{"compound": "CaGeSe2", "space_group": "Pm", "system": "holes", "method": "r2SCAN with spin–orbit coupling", "remark": "The undoped crystal's own electrons and holes change the coefficient by 10 μV/K or more up to 10¹⁸ per cm³ at 900 K, and the second set's often at heavier doping and lower temperature too. Those values hang on the gap, and on giving electrons and holes the same relaxation time. r2SCAN usually makes a gap too narrow. HSE06 gives these bands a gap of 1.05 eV", "max. power factor/τ (Seebeck magnitude ≥ 100 μV/K, T = 300 K) [×10¹⁰ W/(m K² s)]": 8.6, "max. power factor/τ (Seebeck magnitude ≥ 100 μV/K, T = 600 K) [×10¹⁰ W/(m K² s)]": 27}